DFT results

1. MgCd2Zn3Se6 (Cm), Au substituting for Cd (site 2 of 2), 1 in 6: HSE06 calculated maximum gap around the Fermi energy 1.584 eV, calculated gap between the highest occupied and lowest unoccupied levels 0.000 eV
2. Sc2BiSbTe6 (P1): TM calculated maximum gap around the Fermi energy 0.931 eV, calculated gap between the highest occupied and lowest unoccupied levels 0.931 eV
3. AgHg2GaSe4 (I-42m), In_Hg defect, on 1 of 8 sublattice sites: HSE06 calculated maximum gap around the Fermi energy 0.502 eV, calculated gap between the highest occupied and lowest unoccupied levels 0.000 eV
4. scheelite-type barium tungstate (I41/a): HSE06 calculated maximum gap around the Fermi energy 6.423 eV, calculated gap between the highest occupied and lowest unoccupied levels 6.423 eV
5. Ga6Te5Se, Sn_Ga defect (site 2 of 6) in a sheet, on 1 of 18 sublattice sites: HSE06 calculated maximum gap around the Fermi energy 1.143 eV, calculated gap between the highest occupied and lowest unoccupied levels 0.000 eV
6. PbCd2Te3 (P1), Pb_Cd (q = 0) defect (site 1 of 4), supercell of 36 atoms: PBEsol0 calculated maximum gap around the Fermi energy 1.683 eV, calculated gap between the highest occupied and lowest unoccupied levels 1.683 eV
7. In2Ga2SnO8 (P-1): GW (G₀W₀@r2SCAN) calculated maximum gap around the Fermi energy 3.317 eV, calculated gap between the highest occupied and lowest unoccupied levels 3.317 eV
8. HgZnSe2 (Pmn21), neutral Zn vacancy, 32-atom cell: HSE06 calculated maximum gap around the Fermi energy 1.018 eV, calculated gap between the highest occupied and lowest unoccupied levels 0.000 eV
9. In5Ga2P4As3 (Cm), Cd_In defect (site 5 of 5), on 1 of 10 sublattice sites: r²SCAN calculated maximum gap around the Fermi energy 0.649 eV, calculated gap between the highest occupied and lowest unoccupied levels 0.000 eV
10. Cs3MoO3F3 (R3), W_Mo defect, on 1 of 4 sublattice sites: HISS calculated maximum gap around the Fermi energy 6.406 eV, calculated gap between the highest occupied and lowest unoccupied levels 6.406 eV
11. Ca2Bi2Se5 (P-3m1), Cd_Bi defect, on 1 of 8 sublattice sites: HSE06+D3(BJ) calculated maximum gap around the Fermi energy 1.446 eV, calculated gap between the highest occupied and lowest unoccupied levels 0.000 eV
12. rhombohedral perovskite potassium niobate, substitutional vanadium impurity at the niobium site, 14.3% V doping: WC calculated maximum gap around the Fermi energy 1.896 eV, calculated gap between the highest occupied and lowest unoccupied levels 1.896 eV
13. ordered PbSnSe0.5Te1.5 (R-3m): HSE06 calculated maximum gap around the Fermi energy 0.563 eV, calculated gap between the highest occupied and lowest unoccupied levels 0.563 eV
14. Li2BaAs2 (I4/mmm), Li_As (q = 0) defect, supercell of 45 atoms: HSEsol calculated maximum gap around the Fermi energy 0.347 eV, calculated gap between the highest occupied and lowest unoccupied levels 0.347 eV
15. NbGaF6 (P312), v_F (q = 0) defect, supercell of 24 atoms: HISS (remark: doubtful) calculated maximum gap around the Fermi energy 3.734 eV
16. NaHCN2 (Pbcm), v_N (q = 0) defect (3-fold site), supercell of 40 atoms: LDA (remark: doubtful) calculated maximum gap around the Fermi energy 2.561 eV
17. TeOSe (P21/m), neutral Te vacancy, 24-atom cell: HSE06+D3(BJ) calculated maximum gap around the Fermi energy 1.295 eV, calculated gap between the highest occupied and lowest unoccupied levels 1.295 eV
18. Ti2Sn3S6Se4 (P3m1): mBEEF calculated maximum gap around the Fermi energy 0.452 eV, calculated gap between the highest occupied and lowest unoccupied levels 0.452 eV
19. LuH2Br, two-dimensional structure: HSE12 calculated maximum gap around the Fermi energy 2.747 eV, calculated gap between the highest occupied and lowest unoccupied levels 2.747 eV
20. Hg3Zn2S5 (Cm): HSE12s calculated maximum gap around the Fermi energy 1.099 eV, calculated gap between the highest occupied and lowest unoccupied levels 1.099 eV
21. SrCuTaS4 (P21/m): GGA-PBEsol calculated maximum gap around the Fermi energy 1.937 eV, calculated gap between the highest occupied and lowest unoccupied levels 1.937 eV
22. åkermanite-type Sr2CuSi2O7, Bi_Cu defect, on 1 of 4 sublattice sites: HSE06 (remark: doubtful) calculated maximum gap around the Fermi energy 2.324 eV
23. ordered Mg0.5Cd0.5S0.5Se0.5 (Pm), Cl_S defect (next to 3 Cd and 1 Mg), on 1 of 8 sublattice sites: HSE06 calculated maximum gap around the Fermi energy 2.312 eV, calculated gap between the highest occupied and lowest unoccupied levels 0.000 eV
24. ordered Rb0.5K0.5PbAs (P3m1), Li_i (q = 0) defect, supercell of 24 atoms: LDA calculated maximum gap around the Fermi energy 0.393 eV, calculated gap between the highest occupied and lowest unoccupied levels 0.000 eV